DFT results

Al3Ir [P63/mmc], iridium-on-aluminum-site plus aluminum monovacancy pair; r2SCAN (remark: this method missed its lab check on diffusion in compounds; a lower path may exist; a lower form of the defect may exist; the crystal distorts easily, so it may depend on the cell); migration barrier in the basal plane 1.22 eV; diffusion barrier within the basal plane with the lowest metastable state along the pathway as the energy zero 0.80 eV; activation energy for migration along [001] 2.47 eV
N3Ta4 [I4/mmm], Al interstitial migration, ordered alloy; HSE06 on r²SCAN geometries (remark: not checked against measurements; a hybrid on so coarse a k-mesh is unreliable in a metal); Em in the (001) plane 2.93 eV
tantalum disilicide [P6222], Si vacancy hopping, host-atom diffusion; optB86b-vdW on r²SCAN geometries (remark: not checked against measurements; activation energies built on it missed their lab check); Em in the (001) plane 0.68 eV; upper bound on the migration barrier for three-dimensional diffusion 0.79 eV
Mo adatom on Mo/Si-terminated A15 Mo3Si(211), most stable termination, unreconstructed; r2SCAN (remark: this method missed its lab check on pure metals' adatoms; this ideal face wouldn't be stable in equilibrium); migration barrier parallel to [01-1] 1.77 eV; activation energy for diffusion along [01-1] (formation + migration), stoichiometric crystal at 300 °C 2.64 eV; migration energy barrier transverse to [01-1] 1.45 eV; diffusion activation energy Q = E_f + Em across [01-1], stoichiometric crystal at 300 °C 2.32 eV; transition-state energy above the lowest-lying metastable state on the migration path across [01-1] 0.78 eV
TiAl3 [I4/mmm], Fe migration by the vacancy mechanism, on Al's site, paired with a vacancy of Al; r2SCAN (remark: not checked against measurements; an upper bound; activation energies built on it missed their lab check); Em in the (001) plane 0.99 eV; upper bound on the migration barrier for three-dimensional diffusion 1.30 eV; highest transition-state energy among the impurity hops, referenced to the ground-state impurity–vacancy complex 0.97 eV
Ru2Si [Pnma], Ru interstitial; r2SCAN (remark: this method missed its lab check on diffusion in compounds; its lowest form is Ru on Si's site plus Si interstitial; a lower path may exist); activation energy for migration along [100] 1.23 eV; activation energy for diffusion along a (formation + migration), stoichiometric crystal at 300 °C 4.78 eV; migration barrier along the a axis relative to the lowest metastable state on the path 0.63 eV; transition-state energy for migration along the a axis, referenced to the unreconstructed defect 0.63 eV
OsAl [Pm-3m], Os-Al divacancy; r2SCAN (remark: this method missed its lab check on diffusion in compounds; its lowest form is 2 × Os vacancy plus Os on Al's site; a lower path may exist; uses lower magnetic states in which it wasn't relaxed); migration barrier 2.91 eV; activation energy for diffusion (formation + migration), stoichiometric crystal at 300 °C 6.12 eV; migration barrier relative to the lowest metastable state along the path 2.49 eV; activated-state energy for the defect jump, measured from the unreconstructed structure 1.44 eV
diffusion of the interstitial H along the Σ5 (310)[001] symmetric tilt grain boundary in diamond-cubic Si, in the 0 charge state; r2SCAN (remark: not checked against measurements); Em along [001] 0.63 eV; Em along [1-30] 0.56 eV; lowest-direction migration energy relative to bulk 0.17 eV; migration barrier in the easiest direction minus the bulk's, plus the segregation energy -0.32 eV
vacant Rh site on the Rh/Si-terminated (101) facet of RhSi (structure type MnP), lowest-energy displacement pattern found for the top atoms in the termination's own unit cell; RPBE (remark: the same calculation in r2SCAN missed its lab check on pure metals' adatoms; a lower path may exist); migration barrier parallel to [010] 1.67 eV; activation energy for diffusion along [010] (formation + migration), stoichiometric crystal at 300 °C 2.71 eV; migration energy barrier transverse to [010] 2.33 eV; diffusion activation energy Q = E_f + Em across [010], stoichiometric crystal at 300 °C 3.37 eV
molybdenum [Im-3m], vacancy-mediated migration of Si, Mo-site substitutional–vacancy pair, vacancy also on the Mo site; RPBE on r²SCAN geometries (remark: not checked against measurements); Em (3D) 1.19 eV; highest transition-state energy among the impurity hops, referenced to the ground-state impurity–vacancy complex 0.44 eV; impurity–vacancy binding energy (positive if attractive) 0.12 eV
InGaZnO4 [P2/m], B migration by the interstitial mechanism, with its cations ordered, path: the lowest for long-range travel along one line, charge +3; r2SCAN (remark: not checked against measurements); migration barrier 1.42 eV
elemental silver [Fm-3m], H interstitial migration, path: the lowest for long-range travel; RPBE; migration barrier 0.13 eV
Al2La [Fd-3m], interstitial La; RPBE (remark: the same calculation in r2SCAN missed its lab check on diffusion in compounds; its lowest form is La on Al's site plus Al interstitial; a lower path may exist); migration barrier 1.80 eV; activation energy for diffusion (formation + migration), stoichiometric crystal at 300 °C 5.59 eV; migration barrier relative to the lowest metastable state along the path 0.17 eV
Ta2N [P-31m], Mn migration by the vacancy mechanism, on Ta's site, paired with a vacancy of Ta; r2SCAN (remark: not checked against measurements; activation energies built on it missed their lab check); Em in the (001) plane 3.45 eV; upper bound on the migration barrier for three-dimensional diffusion 3.80 eV; highest transition-state energy among the impurity hops, referenced to the ground-state impurity–vacancy complex 1.96 eV
diffusion of the Al vacancy along the coincidence interface of Al3Sc(111) with N-terminated TiN(111), 1:4 surface unit cells, twist angle 0°, in-plane strain in TiN of -3.4% and -3.4%; PBEsol (remark: the same calculation in r2SCAN missed its lab check; an idealized interface); Em along [10-1] 1.28 eV; Em along [-12-1] 1.28 eV; lowest-direction migration energy relative to bulk 0.29 eV; migration barrier in the easiest direction minus the bulk's, plus the segregation energy 0.00 eV
adatom of silicon on the Si-terminated (10-10) facet of NbSi2 (C40), lowest-energy displacement pattern found for the top atoms in the termination's own unit cell; r2SCAN (remark: this method missed its lab check on pure metals' adatoms); migration barrier parallel to [010] 0.97 eV; activation energy for diffusion along [010] (formation + migration), stoichiometric crystal at 300 °C 1.16 eV; migration energy barrier transverse to [010] 0.99 eV; diffusion activation energy Q = E_f + Em across [010], stoichiometric crystal at 300 °C 1.18 eV
surface Ni vacancy on Al/Ni-terminated NiAl(211) (CsCl structure), ideal bulk-truncated surface; RPBE (remark: the same calculation in r2SCAN missed its lab check on pure metals' adatoms; a lower path may exist); migration energy barrier transverse to [01-1] 2.03 eV; diffusion activation energy Q = E_f + Em across [01-1], stoichiometric crystal at 300 °C 2.33 eV
diamond-cubic Ge [Fd-3m], Ni migration by the interstitial mechanism, path: the lowest for long-range travel, charge 0; PBEsol (remark: an unconfirmed saddle); migration barrier 0.27 eV
Ru adatom on Ru2Al3(001) (Os2Al3-type, Al-terminated), most stable termination, unreconstructed; RPBE (remark: the same calculation in r2SCAN missed its lab check on pure metals' adatoms; uses lower magnetic states in which it wasn't relaxed); migration barrier 1.34 eV; activation energy for diffusion (formation + migration), stoichiometric crystal at 300 °C 3.16 eV
Al3Zr4 [P6/mmm], zirconium-on-aluminum-site plus aluminum monovacancy pair; RPBE (remark: the same calculation in r2SCAN missed its lab check on diffusion in compounds); migration barrier in the basal plane 1.88 eV; basal-plane diffusion activation energy Q, E_f + Em, stoichiometric composition at 300 °C 4.43 eV; diffusion barrier within the basal plane with the lowest metastable state along the pathway as the energy zero 1.16 eV
cobalt disilicide [Fm-3m], Ni interstitial migration; PBEsol on r²SCAN geometries (remark: not checked against measurements); Em (3D) 2.90 eV; transition-state solution energy of Ni, highest saddle, vs. elemental bulk Ni 1.96 eV
NbC [Fm-3m], Cu migration by the vacancy mechanism, on Nb's site, paired with a vacancy of Nb; RPBE on r²SCAN geometries (remark: not checked against measurements; the ideal crystal is unstable in this method; activation energies built on it missed their lab check); Em (3D) 3.69 eV; highest transition-state energy among the impurity hops, referenced to the ground-state impurity–vacancy complex 0.23 eV
molybdenum monocarbide [P-6m2], Mo vacancy hopping, host-atom diffusion; r2SCAN (remark: not checked against measurements; activation energies built on it missed their lab check); Em (3D) 3.09 eV
the Ti adatom on Si/Ti-terminated Mn5Si3-type Ti5Si3(10-10), ideal cut, lowest-energy termination; PBEsol (remark: the same calculation in r2SCAN missed its lab check on pure metals' adatoms; uses lower magnetic states in which it wasn't relaxed); migration barrier parallel to [001] 0.68 eV; activation energy for diffusion along [001] (formation + migration), stoichiometric crystal at 300 °C 1.14 eV; migration energy barrier transverse to [001] 1.20 eV; diffusion activation energy Q = E_f + Em across [001], stoichiometric crystal at 300 °C 1.66 eV
ruthenium aluminide [Pm-3m], Ru monovacancy; RPBE (remark: the same calculation in r2SCAN missed its lab check on diffusion in compounds; uses lower magnetic states in which it wasn't relaxed); migration barrier 1.97 eV; activation energy for diffusion (formation + migration), stoichiometric crystal at 300 °C 3.37 eV
α-Ti [P63/mmc], F migration by the interstitial mechanism, path: the lowest for long-range travel; PBEsol; migration barrier 1.37 eV
diffusion of the Ni self-interstitial along the Σ11 (113)[1-10] symmetric tilt grain boundary in fluorite NiSi2; r2SCAN (remark: not checked against measurements; the defect's lowest form includes an antisite, and might come apart; a path might leave an antisite behind); Em along [33-2] 1.55 eV; lowest-direction migration energy relative to bulk -1.03 eV; migration barrier in the easiest direction minus the bulk's, plus the segregation energy -2.68 eV
rock-salt magnesia, Al interstitial migration, path: the lowest for long-range travel, charge +3; PBEsol (remark: not checked against measurements); migration barrier 1.11 eV; pressure derivative of the migration barrier, dE_m/dP 0.1 Å³; biaxial strain sensitivity of the activation energy for migration, (001) plane, tension positive -1 meV/%; smallest signed change in migration barrier per unit tensile strain over all orientations, uniaxial stress along [110] -10 meV/%; max. dE_m/dε over orientations (uniaxial stress ∥ [110], tensile ε > 0) 9 meV/%
diffusion of the pair of substitutional Cu and a vacancy on N sites along the Σ3 (112)[1-10] symmetric tilt grain boundary in rock-salt TiN; RPBE (remark: not checked against measurements; a path might leave an antisite behind); Em along [11-1] 4.55 eV; lowest-direction migration energy relative to bulk -0.14 eV; migration barrier in the easiest direction minus the bulk's, plus the segregation energy -3.92 eV
B31 nickel monosilicide, diffusion of Ni-site Ga via Ni vacancies, path: the lowest for long-range travel along one line; r2SCAN (remark: not checked against measurements); migration barrier 2.25 eV
titanium silicocarbide [P63/mmc], vacancy-mediated migration of W, Si-site substitutional–vacancy pair, vacancy also on the Si site; optB86b-vdW on r²SCAN geometries (remark: not checked against measurements; activation energies built on it missed their lab check); Em in the (001) plane 0.99 eV; highest transition-state energy among the impurity hops, referenced to the ground-state impurity–vacancy complex 0.99 eV
Al vacancy on Al-terminated D023 Al3Zr(112), most stable termination, unreconstructed; PBEsol (remark: the same calculation in r2SCAN missed its lab check on pure metals' adatoms; a lower path may exist); migration energy barrier transverse to [-110] 1.53 eV; diffusion activation energy Q = E_f + Em across [-110], stoichiometric crystal at 300 °C 2.79 eV